DFT results

Q: What does DD-PBE0 on HSE06 geometries give for Te_Si–V_Si in silicon (Si) (charge 0, spin 1, about C3v symmetry) (remark: the ground state is unsure)?
A: The net spin on all the Si atoms is 1.97 electrons and the net spin on all the Te atoms is 0.03 electrons.